DFT results

Task: estimate the r²SCAN+rVV10//rev-vdW-DF2 result for the reaction CH3CH(CH3)NC(CH3)NC(CH2)CH2* → CH3CH(CH2)NC(CH3)NC(CH2)CH2* + H* on Cu(111) (remark: not checked against measurements).
Answer: reaction energy with each species adsorbed separately 0.64 eV

Task: estimate the r²SCAN+rVV10//rev-vdW-DF2 result for an adlayer of AlF on Rh(111) (1.01 nm² cell) (remark: not checked against measurements; lies above a mixture of thinner and denser layers in rev-vdW-DF2; the slab's lower magnetic state isn't used).
Answer: integral adsorption energy per adsorbate at 4.0 nm⁻² (negative if bound) -4.13 eV, integral adsorption energy per adsorbate at 6.0 nm⁻² (negative if bound) -4.06 eV and integral adsorption energy per adsorbate at 9.9 nm⁻² (negative if bound) -4.11 eV

Q: What does RPBE give for vacancy-mediated gold diffusion on the molybdenum sublattice in molybdenum (path: the lowest for long-range travel) (remark: the same calculation in PBEsol missed its lab check)?
A: The pressure derivative of the migration barrier, dE_m/dP is 0.6 Å³, the dE_m/dε for in-plane biaxial strain, (110) plane (ε > 0 in tension, min. over orientations) is -57 meV/%, the highest slope of migration energy vs. tensile biaxial strain in the (110) plane among hop orientations is 49 meV/%, the (∂Em/∂ε)_min over orientations, uniaxial stress along [100], tension positive is -9 meV/% and the maximum strain derivative of the migration barrier over orientations, uniaxial stress along [100] (tensile strain positive) is 4 meV/%.

Task: estimate the r2SCAN result for the Pd vacancy on Pd-terminated Fe2P-type Pd2Si(10-11) (ideal cut, lowest-energy termination) (remark: not checked against measurements; a lower path may exist; the crystal distorts easily, so it may depend on the cell; the path runs obliquely to this direction).
Answer: magnitude of the imaginary phonon frequency at the diffusion saddle point, across [010] 1.5 THz

Q: What does rev-vdW-DF2//r²SCAN+rVV10 give for the etch step (*Si)2(*SiF)Si• + C2F6(g) → (*Si)2(*SiF)SiF + CF3(CF2)(g) (the dangling bond taking F from C2F6) on Si(100)-(2×1), with one F on each dimer atom (1.18 nm² cell) (remark: r2SCAN+rVV10 missed its lab check on barriers; its electronic state is in doubt; semilocal DFT tends to lower or remove radicals' barriers)?
A: The activation energy from the adsorbed state is 0.86 eV, the energy of the TS referenced to the separated reactants is 0.63 eV, the ETS − E_products(ads) is 1.17 eV and the overall barrier including desorption (largest rise from any state to a later one) is 0.86 eV.

Task: estimate the r2SCAN result for ZrO2 in the tetragonal P42/nmc phase with 6.25% cerium substitution on the cation sublattice (zero stress, one Zr30Ce2O64 special quasirandom structure (SQS)) (remark: the same calculation in r2SCAN+rVV10 missed its lab check).
Answer: energy referenced to the polar Pca21 structure 21.1 meV per formula unit

Task: estimate the RPBE on rescaled rev-vdW-DF2 geometries result for one chlorine atom replacing a host atom in the outermost atomic plane of the stepped (211) face of iridium (Cl relaxes off the site) (remark: the same calculation in rev-vdW-DF2 missed its lab check on pure metals).
Answer: reaction energy for substituting Cl for Ir, consuming HCl(g) and yielding ½ H2(g) and Ir(s) -0.55 eV and seg. energy (ref. like site at depth 4.6 Å, negative favors this site) -5.96 eV

Task: estimate the TASK on r²SCAN geometries result for the (3,1) single Shockley-type stacking fault on (0001) in silicon carbide in P6_3mc (4H stacking, Zhdanov sequence taken in the direction of the Si face, biaxially stretched by 2% in the plane, periodic fault separation of 50 Å) (remark: not checked against measurements; a shift away from the gap comes only from the repetition).
Answer: computed BGN 0.304 eV, valence band maximum relative to that of the perfect crystal -0.007 eV and E_CBM − E_CBM(perfect crystal) -0.312 eV